- GaBi25O39 (P1, No. 1): r²SCAN with spin–orbit coupling hole-band spin splitting 0.00 meV, valence-band spin-splitting constant 0.08 eV Å, conduction-band spin splitting 140 meV, linear spin-splitting coefficient of the conduction band 0.60 eV Å
- Ni5Co (P-6m2, No. 187): DFT (r2SCAN) interband contribution to ε2 at 0.5 eV 50, interband contribution to ε2 at 0.75 eV 39, interband contribution to ε2 at 1 eV 31, interband contribution to ε2 at 1.25 eV 40, interband contribution to ε2 at 1.5 eV 34, interband contribution to ε2 at 2 eV 23
- CrPdLi4O6 (C2, No. 5): r²SCAN with spin–orbit coupling Pd orbital moment for magnetization along [1 0 −0.57] 0.000 μ_B, Cr orbital moment for magnetization along [1 0 −0.57] -0.056 μ_B, Pd orbital moment for magnetization along [0.76 0 1] 0.004 μ_B, Cr orbital moment for magnetization along [0.76 0 1] -0.044 μ_B
- GaZn3Sr2 (Fmmm, No. 69): DFT (r2SCAN) wavelength of the dip in R(λ) 420 nm, reflectivity at the dip 26 %
- AlIrRuY2 (Imm2, No. 44): DFT (r2SCAN) interband contribution to ε2 at 0.5 eV 39, interband contribution to ε2 at 0.75 eV 49, interband contribution to ε2 at 1 eV 34, interband contribution to ε2 at 1.25 eV 24, interband contribution to ε2 at 1.5 eV 21, interband contribution to ε2 at 2 eV 16
- Al2LaBa3O8 (P2/c, No. 13): DFT (r2SCAN) c-axis electron effective mass 2.9 m_0
- RbSr(BH4)3 (Pna21): DFT (r2SCAN) average Bader volume of Rb 30.1 Å^3, average Bader volume of Sr 18.1 Å^3, average Bader volume of B 3.8 Å^3, average Bader volume of H 10.9 Å^3
- PuScCa2N4 (P2/m, No. 10): DFT (r2SCAN) effective mass of holes in the b direction 0.52 m_0, mh* (15° from a*) 2.2 m_0, mh* (15° from c) 7.2 m_0